DFT results

* the aqueous cleavage of the Si-H bond of Si(OH)3-H by OH⁻, 3 further explicit waters, etchant at 1 mol/L, associative path: ωB97M-V/SMD//B3LYP-D4 (remark: this method missed its lab check; the change with temperature is unreliable) maximum Gibbs energy rise from the reactants or any minimum to a later transition state at 80 °C 52.1 kJ mol⁻¹, log10 of the pseudo-first-order Eyring rate constant per bond in s⁻¹ at 80 °C and 1 mol/L etchant 5.2